First-principles data

Q: What does r²SCAN+rVV10 give for the TiB (001) [Pnma]/TaN (100) [Fm-3m] interface?
A: The W_sep is 4.83 J m-2, the minimum atom–atom distance between film and substrate is 1.56 angstrom and the CPD is 0.747 eV.

Q: What does r²SCAN+rVV10 give for the ScGe (010) [Cmcm]/AlSb (100) [F-43m] interface (remark: this method failed a lab check: work of separation)?
A: The W_sep is 1.31 J m-2.

Task: estimate the r²SCAN+rVV10 result for I4mm BaSrTi2O6(100) [perovskite (110)] on F-43m GaAs(110).
Answer: W_sep 1.14 J m-2, minimum atom–atom distance between film and substrate 1.96 angstrom and interfacial dipole energy -1.76 eV

Task: estimate the r²SCAN+rVV10 result for the Pt (111) [Fm-3m]/WN (10-10) [P-6m2] interface, coincidence cell 4.
Answer: W_sep 2.10 J m-2, minimum atom–atom distance between film and substrate 2.06 angstrom and CPD 0.755 eV

Task: estimate the r²SCAN+rVV10 result for F-43m ZnTe(110) on F-43m AlAs(100).
Answer: W_sep 0.838 J m-2, minimum atom–atom distance between film and substrate 2.32 angstrom and interfacial dipole energy -1.17 eV

Q: What does r²SCAN+rVV10 give for the La2Zr2O7 (110) [Fd-3m]/CdTe (110) [F-43m] interface?
A: The W_sep is 0.428 J m-2, the minimum atom–atom distance between film and substrate is 2.18 angstrom and the interfacial dipole energy is -1.04 eV.

Task: estimate the r²SCAN+rVV10 result for the SrPd2 (110) [Fd-3m]/CuBSe2 (101) [I-42d] interface (remark: this method failed a lab check: work of separation).
Answer: W_sep 1.69 J m-2

Task: estimate the r²SCAN+rVV10 result for the BaSiF6 (10-10) [R-3m]/CaO (100) [Fm-3m] interface, coincidence cell 2.
Answer: W_sep 0.421 J m-2, minimum atom–atom distance between film and substrate 2.54 angstrom and interfacial dipole energy 0.769 eV

Task: estimate the r²SCAN+rVV10 result for the Pd2Si (0001) [P-62m]/Au (111) [Fm-3m] interface, coincidence cell 2.
Answer: W_sep 2.32 J m-2, minimum atom–atom distance between film and substrate 2.35 angstrom and CPD -0.564 eV

Task: estimate the r²SCAN+rVV10 result for the Y2C3 (100) [I-43d]/WC (10-10) [P-6m2] interface.
Answer: W_sep 2.83 J m-2, minimum atom–atom distance between film and substrate 1.38 angstrom and CPD -2.54 eV

Task: estimate the r²SCAN+rVV10 result for the Sr4P2O (110) [I4/mmm]/CuGaSe2 (101) [I-42d] interface.
Answer: W_sep 1.03 J m-2, minimum atom–atom distance between film and substrate 2.10 angstrom and interfacial dipole energy -2.15 eV

Q: What does r²SCAN+rVV10 give for P63/mmc Mo2GaC(0001) on Fm-3m Cu(111), fit 2?
A: The W_sep is 4.25 J m-2, the minimum atom–atom distance between film and substrate is 2.50 angstrom and the CPD is 0.0149 eV.

Task: estimate the r²SCAN+rVV10 result for the CuAl (11-2) [C2/m]/RbCaF3 (110) [Pm-3m] interface (remark: this method failed a lab check: work of separation).
Answer: W_sep 1.11 J m-2

Task: estimate the r²SCAN+rVV10 result for the PrHg (100) [Pm-3m]/TiN (100) [Fm-3m] interface.
Answer: W_sep 1.71 J m-2, minimum atom–atom distance between film and substrate 2.53 angstrom and CPD 0.397 eV

Task: estimate the r²SCAN+rVV10 result for Fm-3m MgO(100) on Fm-3m CdO(100).
Answer: W_sep 0.731 J m-2, minimum atom–atom distance between film and substrate 2.30 angstrom and interfacial dipole energy -0.0320 eV

Task: estimate the r²SCAN+rVV10 result for the TmIn3 (100) [Pm-3m]/TiN (100) [Fm-3m] interface.
Answer: W_sep 1.44 J m-2, minimum atom–atom distance between film and substrate 2.44 angstrom and CPD 0.768 eV